| compound | space group | method | ⟨dNN⟩ (Al site, 6-fold coordination) [Å] |
|---|---|---|---|
| K2LaAlTe4 | #12 | DFT (PBEsol) | 2.885 |
| AlScN2 | C2/m | DFT (PBEsol) | 2.107 |
| YAlSi2O7 | #12 | DFT (PBE) | 1.950 |
| ordered Sc0.875Al0.125N | #10 | DFT (PBE) | 2.172 |
| AuAlCl4 | #12 | PBE+D3(BJ) | 2.351 |
| Sc3AlIn2N6 | #12 | DFT (LDA) | 2.128 |
| AlSc5GaN7 | #8 | DFT (PBEsol) | 2.127 |